First-principles data

DFT (PBE) run on α-cristobalite SiO2 (space group P41212, No. 92) finished: energy relative to the Cc structure = 0.16 meV/atom